DD-PBE0 on HSE06 geometries predicts that Mg_Si–Al_Si in 4H-SiC (4H polytype, charge 0, spin 3/2, on the hexagonal site of Si and the quasi-cubic site of Si, about Cs symmetry, nucleus: C with 2 Si at 1.83 Å, 1 Al at 1.96 Å and 1 Mg at 2.10 Å, with the most spin) has an isotropic ¹³C hyperfine coupling a of 10.1 MHz, an axial ¹³C hyperfine coupling b (A∥ = a + 2b) of 15.2 MHz and a net spin on the atom (in its Voronoi cell) of 0.523 electrons.
hybrid DFT (HSE06) gives V_C–Sn_C in diamond (C) (charge -1, spin 1/2, about C2h symmetry, nucleus: C with 3 C at 1.51 to 1.52 Å and 1 Sn at 2.09 Å, with the most spin, mean of 4 alike) an isotropic ¹³C hyperfine coupling a of 69.8 MHz, an axial ¹³C hyperfine coupling b (A∥ = a + 2b) of 23.0 MHz, a net spin on the atom (in its Voronoi cell) of 0.193 electrons, a net s spin on the atom (in its PAW sphere) of 0.013 electrons and a net p spin on the atom (in its PAW sphere) of 0.125 electrons.
DD-PBE0 on HSE06 geometries gives H_i–C_O in bixbyite In2O3 [Ia-3] (charge 0, spin 1/2, about C1 symmetry, nucleus: C with 1 H at 1.10 Å and 4 In at 2.16 to 2.48 Å, part of the defect and with the most spin) (remark: this charge is never the stable one) an isotropic ¹³C hyperfine coupling a of 57.5 MHz, an axial ¹³C hyperfine coupling b (A∥ = a + 2b) of 59.6 MHz and a net spin on the atom (in its Voronoi cell) of 0.649 electrons.
DD-PBE0 on HSE06 geometries gives C_O–C_O in α-Al2O3 [R-3c] (charge 0, spin 1, about C1 symmetry, nucleus: C with 1 C at 1.43 Å and 3 Al at 1.97 to 2.05 Å, part of the defect, 1.43 Å from the atom with the most spin) an isotropic ¹³C hyperfine coupling a of 4.02 MHz, an axial ¹³C hyperfine coupling b (A∥ = a + 2b) of -14.9 MHz and a net spin on the atom (in its Voronoi cell) of 0.601 electrons.
DD-PBE0 on HSE06 geometries predicts that C_O–Al_Zr in monoclinic ZrO2 (charge 0, spin 1/2, on the O site with 3 Zr at a mean 2.09 Å, about C1 symmetry, nucleus: C with 1 O at 1.45 Å, 1 Al at 1.95 Å and 2 Zr at 2.22 to 2.78 Å, part of the defect and with the most spin) (remark: this charge is never the stable one) has an isotropic ¹³C hyperfine coupling a of 80.3 MHz, an axial ¹³C hyperfine coupling b (A∥ = a + 2b) of 65.2 MHz and a net spin on the atom (in its Voronoi cell) of 0.719 electrons.
hybrid DFT (HSE06) predicts that Hf_Si–C_Si in β-Si3N4 (charge -1, spin 1/2, about Cs symmetry, nucleus: C with 3 N at 1.38 to 1.46 Å, part of the defect and with the most spin) has an isotropic ¹³C hyperfine coupling a of 141 MHz, an axial ¹³C hyperfine coupling b (A∥ = a + 2b) of 74.2 MHz, a net spin on the atom (in its Voronoi cell) of 0.626 electrons, a net s spin on the atom (in its PAW sphere) of 0.033 electrons and a net p spin on the atom (in its PAW sphere) of 0.383 electrons.